First-principles data

## RbCo2F6 [P42/mmc]
r²SCAN+U results
largest atom-resolved magnetic moment: 3.11 Bohr magnetons
saturation magnetization: 0.09 T
min(E_non-FM) − EFM: -103.8 meV per magnetic atom

## KNp2Se6 [Immm]
r²SCAN+rVV10 results
largest atom-resolved magnetic moment: 3.43 Bohr magnetons
unsigned degree of spin polarisation at EF: 100 %

## Y4MnFe3O12 [P21/c]
r2SCAN results
largest atom-resolved magnetic moment: 3.80 Bohr magnetons
saturation magnetization: 0.21 T
min(E_non-FM) − EFM: -190 meV per magnetic atom

## BaCo2O4 [Ama2]
r²SCAN+U results
largest atom-resolved magnetic moment: 2.71 Bohr magnetons
saturation magnetization: 0.00 T
min(E_non-FM) − EFM: -278.8 meV per magnetic atom

## CsFeSi2O6 [P1]
r²SCAN+U results
largest atom-resolved magnetic moment: 3.76 Bohr magnetons
saturation magnetization: 0.00 T
min(E_non-FM) − EFM: -110.3 meV per magnetic atom

## CaCu3Fe4O12 [Im-3]
r2SCAN results
largest atom-resolved magnetic moment: 3.58 Bohr magnetons
saturation magnetization: 0.80 T
unsigned degree of spin polarisation at EF: 56 %
min(E_non-FM) − EFM: 127 meV per magnetic atom

## CsCr5Te2Se6 [C2/m]
r2SCAN results
largest atom-resolved magnetic moment: 2.97 Bohr magnetons
saturation magnetization: 0.52 T
min(E_non-FM) − EFM: 9 meV per magnetic atom

## LaMn4Th3N8 [P4/mmm]
r2SCAN results
largest atom-resolved magnetic moment: 2.65 Bohr magnetons
saturation magnetization: 0.00 T
unsigned degree of spin polarisation at EF: 0.0 %
min(E_non-FM) − EFM: -200 meV per magnetic atom

## MoOF2 [P2/m]
r²SCAN+U results
largest atom-resolved magnetic moment: 0.97 Bohr magnetons
saturation magnetization: 0.00 T
min(E_non-FM) − EFM: -55 meV per magnetic atom

## CoInF3 [Pm-3m]
r²SCAN+U results
remark: the magnetic order is undecided
largest atom-resolved magnetic moment: 2.65 Bohr magnetons
saturation magnetization: 0.00 T

## Li2Y2Co15 [C2/m]
r2SCAN results
largest atom-resolved magnetic moment: 2.00 Bohr magnetons
saturation magnetization: 1.17 T
unsigned degree of spin polarisation at EF: 59 %
min(E_non-FM) − EFM: 42 meV per magnetic atom

## Rb2CuNiCl6 [Cmmm]
r²SCAN+rVV10 results
largest atom-resolved magnetic moment: 1.47 Bohr magnetons
saturation magnetization: 0.00 T
min(E_non-FM) − EFM: -47 meV per magnetic atom

## CoNiSn [P63/mmc]
r²SCAN+rVV10 results
largest atom-resolved magnetic moment: 1.24 Bohr magnetons
min(E_non-FM) − EFM: -17.6 meV per magnetic atom

## ScMn2 [Cmcm]
r2SCAN results
largest atom-resolved magnetic moment: 3.37 Bohr magnetons
saturation magnetization: 0.01 T
unsigned degree of spin polarisation at EF: 25 %

## LiMnF4 [P2/c]
r²SCAN+rVV10 results
largest atom-resolved magnetic moment: 3.21 Bohr magnetons
saturation magnetization: 0.00 T
min(E_non-FM) − EFM: -1 meV per magnetic atom

## Sc3V2F15 [Pmm2]
r²SCAN+U results
largest atom-resolved magnetic moment: 1.54 Bohr magnetons
saturation magnetization: 0.00 T
min(E_non-FM) − EFM: -8 meV per magnetic atom